Computed values

Crystal, Space group, System, Functional, Mean atomic volume [A^3/atom]
Li₆PO₅Br, F4̄3m, +1.5% (001) biaxial strain, r²SCAN, 11.0
SnPb₃MgSe₅, R3m, -, MACE-MPA-0 (machine-learned potential), 27.8